At the r²SCAN+U level, Cl6LaNp (P-6, #174) shows a ⟨q_Bader⟩(La) of 2.14 e, a ⟨q_Bader⟩(Np) of 2.14 e and a ⟨q_Bader⟩(Cl) of -0.71 e. According to r²SCAN, Al5AuCo4 (P4/mmm, #123) has a 3d orbital population per Co atom (occupied states) of 8.1, a Co 3d-band center vs. EF (occupied states) of -2.01 eV, a 5d orbital population per Au atom (occupied states) of 9.6, an Au 5d-band center vs. EF (occupied states) of -5.93 eV, a 3p orbital population per Al atom (occupied states) of 2.3 and an Al 3p-band center vs. EF (occupied states) of -4.52 eV.